First-principles data

Mg₁₃Ag₂ in P1̄, Pb substituting for Ag (PbAg), 1 of 6 replaced by PBEsol (remark: doubtful: it relaxed to a cell whose proportions differ from the given one's by over 8%) → substitution energy 0.58 eV
Pt₇Cu in Fm3̄m, Re substituting for Pt (RePt) (next to 12 Pt), 1 of 28 replaced by r2SCAN (remark: doubtful) → substitution energy -1.13 eV
SrYF5 in C2/c, Ti substituting for Y, 1 in 4 by r2SCAN (remark: doubtful: two programs disagree under PBEsol) → substitution energy 3.55 eV
Ti₂Cu₃Al in P6₃/mmc, Sn substituting for Al (SnAl), 1 of 6 replaced by WC (remark: doubtful: it includes the strain energy of another functional's geometry) → substitution energy 0.52 eV
Ti3Ni4 in R-3, Ta substituting for Ti, 1 in 12 by r2SCAN+SOC (remark: doubtful: it includes the strain energy of another functional's geometry) → substitution energy 0.46 eV
cubic Laves phase LaAl2 in Fd-3m, Cd substituting for Al, 1 in 32 by r2SCAN+SOC → substitution energy 0.33 eV
PtTa2S6 in C2/m, Se substituting for S (site 2 of 3), 1 in 18 by MACE-MPA-0 (machine-learned potential) (remark: doubtful: it includes the strain energy of another functional's geometry) → substitution energy 0.23 eV
Sc₃In₃Al₂N₈ in P3m1, Co substituting for Al (CoAl) (site 2 of 2), 1 of 4 replaced by r2SCAN (remark: doubtful: the run may have ended in a false, metastable or unconverged electronic or spin state) → substitution energy 4.49 eV
La₂ScAlO₆ in P2₁/c, Ca substituting for Sc (CaSc), 1 of 4 replaced by PET-OMat-S (machine-learned potential) → substitution energy 3.51 eV
D88 Zr₅Si₃, Sn substituting for Si (SnSi), 1 of 12 replaced by PBEsol → substitution energy 0.95 eV
HgZnTe₂ in P2, Ga substituting for Zn (GaZn) (site 2 of 2), 1 of 6 replaced by PBEsol (remark: doubtful) → substitution energy 0.73 eV
Mg₂RhGa in P6₃/mmc, Al substituting for Ga (AlGa), 1 of 8 replaced by GAM (remark: doubtful: it includes the strain energy of another functional's geometry) → substitution energy 0.47 eV
Ag₂HgSnSe₄ in Pmn2₁, Mo substituting for Ag (MoAg), 1 of 8 replaced by LDA (remark: doubtful: it includes the strain energy of another functional's geometry) → substitution energy 1.86 eV
ScHCl in R-3m, Lu substituting for Sc, 1 in 8 by SG4 (remark: doubtful: it includes the strain energy of another functional's geometry) → substitution energy 0.10 eV
Sr₃BSbO₃ in P6₃/mmc, P substituting for Sb (PSb), 1 of 6 replaced by r2SCAN → substitution energy 0.25 eV
Mg9Si5 in P63/m, Ni substituting for Mg (11-fold site), 1 in 18 by LAK (remark: doubtful: it includes the strain energy of another functional's geometry) → substitution energy 1.04 eV
chalcopyrite magnesium silicon arsenide, Fe substituting for Si (FeSi), 1 of 8 replaced by PBEsol (remark: doubtful: the cell isn't fully relaxed) → substitution energy 1.93 eV
Bi₂Si₃O₉ in P6₃/m, K substituting for Bi (KBi), 1 of 4 replaced by r2SCAN → substitution energy 2.11 eV
L12 Pd3Sn in Pm-3m, Al substituting for Pd, 1 in 24 by HSE06 (remark: doubtful: it includes the strain energy of another functional's geometry) → substitution energy -0.46 eV
Sr2Au3Ga in Pmm2, Si substituting for Ga, 1 in 4 by PBEsol → substitution energy 0.06 eV
GaAl₃P₄ in Pmm2, Hg substituting for Al (HgAl) (site 1 of 2), 1 of 12 replaced by vdW-DF3-opt2 (remark: doubtful: it includes the strain energy of another functional's geometry) → substitution energy 2.58 eV
TiSe₂O₆ in R3, vanadium substituting for Ti, 1 of 4 replaced by rVV10 → substitution energy 2.61 eV
NbWMoS6 in P3m1, Sb substituting for S (site 1 of 6), 1 in 24 by MACE-MPA-0 (machine-learned potential) (remark: doubtful: it includes the strain energy of another functional's geometry) → substitution energy 1.43 eV
Ba2CuZnO4 in P4/mmm, Zn-site B, 1 of 4 replaced by optPBE-vdW (remark: doubtful: it includes the strain energy of another functional's geometry) → substitution energy -2.33 eV